{"compound": "amorphous InGaZnO₄ with a surface OH density of 6.9 nm⁻²", "system": "band of the O-H stretch of OH bonded to Ga (one mode per cell) at the reacting site after the step O-H* + O-AlCl2* → (O)2AlCl* + HCl (earlier: AlCl3 monomer binds at O-H and loses Cl as HCl), 1.2 nm² cell", "method": "r2SCAN+rVV10", "remark": "not checked against measurements; one small patch, and a learned potential made the glass; other bonds also changed, which the equation doesn't show; the product may have lower forms", "I_IR per cell (E ⊥ surface) [km/mol]": 9.8}
{"compound": "the reaction WOF4* → WF4* + O* on Si-terminated tetragonal WSi2(112) precovered with 5.6 I per nm²", "system": "1.24 nm² cell", "method": "harmonic transition-state theory on r2SCAN+rVV10//rev-vdW-DF2", "remark": "the same calculation in rev-vdW-DF2 missed its lab check on clean surfaces' barriers; the surface itself rearranges; the layer has a lower arrangement that the search missed; the layer rearranges into a higher form than its reference, and a lower one may exist; may include a further rebuilding of the surface; DFT didn't follow the whole path; may be too fast, as any rise to the separated fragments isn't counted", "log10 of the forward rate constant in s⁻¹ at 200 °C": -14.9, "log10 of the forward rate constant in s⁻¹ at 300 °C": -10.2, "log10 of the forward rate constant in s⁻¹ at 400 °C": -6.9}
{"compound": "wurtzite ZnO with Na on 16.7% of the cation sites and In on 16.7% of the cation sites", "system": "stress-free, one quasi-random Zn32Na8In8O48 cell", "method": "r2SCAN+rVV10", "remark": "not checked against measurements; the gap is narrow, which makes responses unsure", "longitudinal acoustic velocity along c (open circuit) [km/s]": 5.24}
{"compound": "(101) face of α-cristobalite (SiO₂) bearing 4.9 single silanols (≡Si–OH) per square nanometre", "system": "reaction In-O-H* + SiMe3(NMe2) → In-O-SiMe3* + HNMe2 (next cycle's ligand exchange; following O-H* + InMe3 → O-InMe2* + CH4 and then O-InMe2* + H2O → O-InMe(OH)* + CH4 and then O-InMe(OH)* + H2O → O-In(OH)2* + CH4; the grafted In is bonded to one O and one OH of the surface), 1.63 nm² cell", "method": "r2SCAN+rVV10", "remark": "the saddle covers only a later part of the step; the starting surface has a lower form; so low a frequency is only rough", "TS imaginary frequency (lower bound) [cm^-1]": 136}
{"compound": "AlH₂(N,N'-dimethylacetamidinato) on the (111) surface of copper", "system": "Me-amd: N,N'-dimethylacetamidinate", "method": "detailed balance with unit sticking on optB88-vdW//rev-vdW-DF2", "remark": "the same calculation in rev-vdW-DF2 missed its lab check on binding energies; some starts fell apart, so it may be short-lived", "log10 k_des(200 °C) in s⁻¹": 7.4, "log10 k_des(300 °C) in s⁻¹": 9.5, "log10 k_des(400 °C) in s⁻¹": 10.9}
{"compound": "added Zn atom in a-WSi₂", "system": "relaxed from the largest voids, mean over sites", "method": "PBEsol on r2SCAN geometries", "remark": "not checked against measurements; a learned potential made the glass; the glass settled further at some sites", "solution energy relative to bulk Zn [eV]": 0.14}
{"compound": "gas-phase dissociative ionization e⁻ + InMe2(nBu) → InMe2⁺ + nBu + 2 e⁻", "method": "CCSD(T)//ωB97X-D3(BJ)", "remark": "not checked against measurements", "reaction threshold energy from thermochemistry at 0 K [eV]": 8.45}
{"compound": "barium-doped Hf₀.₅Zr₀.₅O₂ in the polar Pca2_1 phase, Ba on 3.12% of cation sites with compensating V_O on 1.56% of O sites", "system": "clamped to the polar phase's (001) plane at 0% biaxial strain, in its own lowest orientation, one quasi-random Zr16Hf15BaO63 cell", "method": "PBEsol", "remark": "not checked against measurements", "energy above the polar Pca2_1 film [meV per formula unit]": 0.0}
{"compound": "reaction TaH(NH3)Cp2* → TaH(NH2)Cp2* + H* on N-terminated ε-TaN(10-11)", "method": "harmonic transition-state theory on rev-vdW-DF2", "remark": "this method missed its lab check on barriers; an adsorbate's ring lies on the surface, and has nearly left its metal", "log10 of the forward rate constant in s⁻¹ at 200 °C": 7.4, "log10 of the forward rate constant in s⁻¹ at 300 °C": 8.3, "log10 of the forward rate constant in s⁻¹ at 400 °C": 9.0, "log10 of the backward rate constant in site⁻¹ s⁻¹ at 300 °C and unit coverages": -5.7}
{"compound": "O/Nb(110) with 13.0 O atoms nm⁻² adsorbed on the originally clean surface", "system": "reaction 1/2 O2(g) → O(surface), 0.92 nm² cell", "method": "RPBE//r2SCAN+rVV10", "remark": "r2SCAN+rVV10 missed its lab check", "coverage-averaged reaction energy, 0 → this coverage [eV]": -4.00, "average reaction energy from 9.8 per nm² to this coverage [eV]": -3.35}
{"compound": "amorphous In-Zn oxide (In:Zn = 1:2)", "system": "Zn atom (bonded to 4 O; 3.25 Å from the defect) at an O vacancy (charge 0; the missing O was bonded to 2 In and 2 Zn; nearest metals Zn at 1.7 Å, In at 2.1 Å, In at 2.1 Å, Zn at 2.7 Å and Zn at 3.3 Å)", "method": "r2SCAN", "remark": "not checked against measurements; a learned potential made the glass; it may ionize in a larger cell; with the core hole its sign may differ", "initial-state Zn 1s core-level binding energy shift relative to the Zn average in the defect-free film [eV]": -0.07, "initial-state ΔBE(Zn 1s) vs. the same atom without the defect [eV]": 0.02}
{"compound": "short-circuited TiN(111)/Hf₀.₅Zr₀.₅O₂(001)/TiN(111) capacitor with a polar Pca2_1 film and Ti-terminated electrodes", "system": "8 cation planes thick, ordered alloy, rock-salt TiN strained to fit the film, abrupt single-domain model, polarization counted from cubic fluorite, with 1/2 O added for each outermost cation at its top interface, at the top electrode", "method": "RPBE on r2SCAN+rVV10 geometries", "remark": "the same calculation in r2SCAN+rVV10 missed its lab check; electrons in the film probably pin an interface's barrier; includes any change in the interface's bonding", "n-type Schottky barrier for P away from the electrode relative to P toward it [eV]": 0.26}